When Ti$_6$W$_5$Al (space group #71) (uniaxially strained by +3% along [100]) is calculated with DFT-r2SCAN, the atomic volume is 16.2 Å³ per atom.